DFT results

| Formula | Symmetry | Functional | Energy of mixing from CsLiSnCl6 and CsLiSnBr6 in the P312 structure [meV/atom] |
|---|---|---|---|
| CsLiSnBr2Cl4 | C2 | r2SCAN+D3(BJ) | -3.194 |